DFT results

DFT-r2SCAN gives an O atom (bonded to 2 Ga and 1 Zn; 2.88 Å from the defect) at interstitial H (charge -1; as H on metal; nearest metals In at 2.1 Å, In at 2.1 Å, Zn at 2.7 Å, Ga at 2.7 Å and In at 2.7 Å) in amorphous InGaZnO4 (remark: such values missed their lab check; a learned potential made the glass; usually not the lowest form at this charge) a quadrupole coupling C_Q of ¹⁷O of 3.79 MHz and a field-gradient asymmetry η of 0.22. optB88-vdW//r2SCAN+rVV10 gives the reaction [C7H17NO2Si]H* + Ru(EtCp)2 → [C7H17NO2Si]Ru(EtCp)* + EtCpH (Ru(EtCp)2 = bis(ethylcyclopentadienyl)ruthenium) at a full inhibitor layer of (3-aminopropyl)triethoxysilane (bound by APTES + H* → SiC7H18NO2* + C2H6O; 1.4 per nm²), less one molecule per cell, on amorphous SiO2 with 4.1 OH per nm² (1.45 nm² cell) (remark: not checked against measurements; one patch of a glass that a learned potential made; other bonds change too; the separated products may be too high; the slab has a lower form) a reaction energy (from the separated reactants to the separated products) of 2.31 eV.